Within r2SCAN meta-GGA, a neutral Si vacancy (site 2 of 3) in open-framework Si (Si24) [Cmcm] (36-atom cell) is found to have a net spin magnetic moment per cell of 2 Bohr magnetons and a highest spin magnetic moment among all atomic sites of 0.209 Bohr magnetons.

A neutral La vacancy in LaCu2In [Fm-3m] (32-atom cell) was studied in DFT (PBEsol), where its average outward displacement of the defect's nearest neighbors equals -0.767 Å and its displacement d_max of the most displaced host atom equals 0.767 Å.

Within DFT (PBE), the (11-20) surface of MgGeN2 [P3m1] (9.7 Å film) is found to have a surface formation energy of 1.04 J/m².

Within HSE06@PBE, HfSiO4(010) surface [Cmmm] (d_slab = 13.1 Å) is found to have a calculated bandgap of 3.49 eV. Measurements on bulk HfSiO4 (amorphous) find a band gap of 6.0 eV.

CuCr2S4 [I41/amd] was studied in DFT (PBE), where its length of lattice vector a equals 6.962 Å and its lattice constant c equals 9.845 Å.

N substituting for Se in CrNiSe2 [P-3m1] (1 in 18) was studied in r2SCAN meta-GGA (remark: doubtful: it includes the strain energy of another functional's geometry), where its substitution energy E_sub equals 1.83 eV.

NaScO2 [R-3m] (ε_biaxial = +4.5%, strain plane (0001)) was studied in HSE06 hybrid DFT, where its calculated largest Eg near the Fermi energy equals 5.771 eV and its calculated energy of the lowest unoccupied state relative to the highest occupied state equals 5.771 eV.

ordered CdS0.5Se0.5(11-20) surface [R3m] (d_slab = 6.4 Å) was studied in DFT (PBE), where its mean NN distance equals 2.546 Å, its film thickness t from the outermost nuclear positions equals 4.739 Å and its minimum interatomic distance equals 2.489 Å.

Cs4MnCoS4 [I222] was studied in MACE-MPA-0 (machine-learned potential), where its bulk modulus B equals 18 GPa.

The (11-20) surface of PbMgSe2 [R-3m] (6.1 Å film) was studied in WC (remark: doubtful: it includes the strain energy of another functional's geometry), where its surface formation energy equals 0.75 J/m².

Li2NbBiO6(11-20) surface [R-3] (d_slab = 5.2 Å) was studied in vdW-DF-cx (remark: doubtful: it includes the strain energy of another functional's geometry), where its surface formation energy equals 1.02 J/m².

Within SevenNet-l3i5 (machine-learned potential), the point defect Bi_Te in Ge4S2SeTe [Pm] (1 out of 4) (remark: doubtful: it includes the strain energy of another functional's geometry) is found to have a substitution energy E_sub of 1.02 eV.